Calculated properties

[r2SCAN meta-GGA] Ag2MgSiSe3S [Cm]: density ρ = 4.61 g/cm3, E_compound − E_competing phases = 53 meV/atom, cohesive energy per atom = 3.47 eV atom⁻¹
[r2SCAN+rVV10] C2H6PONSCl2 [P-1]: density ρ = 1.81 g/cm3, E_compound − E_competing phases = 305 meV/atom, cohesive energy per atom = 3.67 eV atom⁻¹
[DFT (PBEsol)] CaMn4Al8 [I4/mmm]: density ρ = 4.13 g/cm3, E_compound − E_competing phases = 25 meV/atom, density of states at the Fermi energy = 0.48 per eV per atom
[r2SCAN meta-GGA] Sc6AsTe2 [P-62m], non-spin-polarized: density ρ = 5.08 g/cm3, cohesive energy per atom = 4.51 eV atom⁻¹, density of states at the Fermi energy = 0.579 per eV per atom